Computed values

Formula, Symmetry, Method, Bulk modulus [GPa]
Hf3ZrSe8, No. 166, rev-vdW-DF2, 33